DFT results

With optB88-vdW//rev-vdW-DF2, we obtain for cyclo[C(CH3)(SiCl3)CHCHCHCH]/ScSi(010), Sc/Si termination, axes c < a < b (remark: the same calculation in rev-vdW-DF2 missed its lab check; some starts fell apart, so it may be short-lived) an Ead (negative = bound) of -1.62 eV and a formation energy (gas-phase reference states: CH4, SiH4, HCl, H2) of 2.28 eV.
Calculations on ZnEt2 adsorbed on GaN(10-10), with one NH2 on each top Ga and one H on each top N (coverage 1.01 per nm², intact) with HSE06-D3//r²SCAN+rVV10 (remark: not checked against measurements) yield an energy of adsorption, negative when adsorption is favorable of -0.88 eV.
With ωB97M-V//r²SCAN+rVV10, we obtain for CoCp(CO)2 adsorbed on amorphous HfO2 with 6.7 F per nm² (coverage 0.84 per nm², intact) (remark: not checked against measurements; one small patch, and a learned potential made the glass; the surface is metastable, as it has a lower form) an energy of adsorption, negative when adsorption is favorable of -1.30 eV.
With r²SCAN+rVV10, we obtain for RuCp2 adsorbed on zinc-blende ZnS(110), with one H2S for each top Zn, a third of them split into SH and H (coverage 0.82 per nm², intact) (remark: not checked against measurements; the surface is metastable, as it has a lower form) an energy of adsorption, negative when adsorption is favorable of -0.72 eV.
Calculations on Ru(EtCp)2 adsorbed on Ru(10-15) precovered with 5.9 CO per nm² (1.69 nm² cell) with RPBE//rev-vdW-DF2 (remark: the same calculation in rev-vdW-DF2 missed its lab check on clean surfaces; an adsorbate's ring lies on the surface, and has nearly left its metal) yield an Ead (negative = bound) of 0.80 eV and a ΔE_ads relative to the clean surface (positive = weaker adsorption) of 0.50 eV.
Calculations on cyclo[C(CH2CH3)(SiI3)CHCHCHCH] adsorbed on Ni/Si-terminated NiSi(010) (axes b < a < c) with rev-vdW-DF2 (remark: this method missed its lab check) yield an Ead (negative = bound) of -2.17 eV and a formation energy (gas-phase reference states: CH4, SiH4, HI, H2) of 2.83 eV.
With rev-vdW-DF2, we obtain for MoBr4 adsorbed on Si-terminated Mo3Si(110) precovered with 8.9 Si per nm² (1.35 nm² cell) (remark: this method missed its lab check on clean surfaces; an adsorbed state may be short-lived) an Ead (negative = bound) of -2.62 eV.
With RPBE-D3//r²SCAN+rVV10, we obtain for CoCp2 adsorbed on hydroxylated bixbyite In2O3(111), with 3.4 bridging OH per nm² (coverage 0.56 per nm², intact) (remark: not checked against measurements; the gap nearly closes, so it's sensitive to the cell and method) an energy of adsorption, negative when adsorption is favorable of -1.12 eV.